First-principles data

rhombohedral La₂CuAl₆Si₄ in R3̄m, rhombohedral; WC (remark: doubtful: it includes the strain energy of another functional's geometry); ΔHf: -0.36 eV atom⁻¹